DFT results

crystal  symmetry  case  functional  remark  result
AuCu4  C2/m, #12  -  vdW-DF-cx  -  density of states within about 0.4 eV of the Fermi level 0.277 states/eV per atom
Ca6Al2O  C2/m, #12  -  DFT-PBEsol  -  density of states within about 0.4 eV of the Fermi level 0.723 states/eV per atom
SrMg4Ge3  P4/mmm, #123  V_Ge⁰ (8-fold site), 32-atom cell  vdW-DF-cx  -  density of states within about 0.4 eV of the Fermi level 0.255 states/eV per atom
MgTi3C  Pm-3m, #221  -  optB86b-vdW  -  density of states within about 0.4 eV of the Fermi level 0.673 states/eV per atom
Ca2Rh6B  Fm-3m  neutral Rh vacancy, 36-atom cell  DFT-PBEsol  -  density of states within about 0.4 eV of the Fermi level 0.841 states/eV per atom
ZrW2MoSe5S3  Pm, #6  -  GAM  -  density of states within about 0.4 eV of the Fermi level 0.326 states/eV per atom
TiV5Sn2  P-4m2, #115  Ge_Sn, 1 in 8  DFT-PBEsol  -  density of states within about 0.4 eV of the Fermi level 1.354 states/eV per atom
Ta5CN4  P-6m2, #187  -  HISS  -  density of states within about 0.4 eV of the Fermi level 0.200 states/eV per atom; shear modulus (Hill average) 277.0 GPa; Young's modulus (Hill average) 666.9 GPa; elastic constant C11 737.8 GPa; elastic constant C12 207.7 GPa; elastic constant C13 134.7 GPa
Y6SbTe3S2  C2/m, #12  -  HSEsol  -  density of states within about 0.4 eV of the Fermi level 0.346 states/eV per atom
Sc8P3S4  C2/m, #12  As_P (site 2 of 2), 1 in 6  DFT (r2SCAN)  -  density of states within about 0.4 eV of the Fermi level 0.404 states/eV per atom
Y3PtAuAgIn3  P3  -  hybrid DFT (HSE06)  -  density of states within about 0.4 eV of the Fermi level 0.346 states/eV per atom
TaNbRu4Co2  P4/mmm, #123  V_Ta⁰, 32-atom cell  DFT (r2SCAN)  -  density of states within about 0.4 eV of the Fermi level 1.167 states/eV per atom
CoNi7  Fm-3m  Pd substituting for Ni (next to 12 Ni), 1 in 28  DFT (r2SCAN)  -  density of states within about 0.4 eV of the Fermi level 1.012 states/eV per atom; spin polarisation near the Fermi level -72.14 %; net spin moment of the cell 27.75 μB; largest spin moment on one atom 1.966 μB
2H-TaSe2  P63/mmc, #194  -  DFT (LDA)  doubtful: a reported test of magnetic order or of stability may not show what is said of it  density of states within about 0.4 eV of the Fermi level 0.660 states/eV per atom
Ni5AgIn9  P31m  neutral In-on-Ni antisite (next to 8 In and 3 Ni), 30-atom cell  hybrid DFT (HSE06)  -  density of states within about 0.4 eV of the Fermi level 0.200 states/eV per atom
Ti3InO  Cmcm, #63  V_Ti⁰ (15-fold site), 30-atom cell  DFT (r2SCAN)  -  density of states within about 0.4 eV of the Fermi level 0.619 states/eV per atom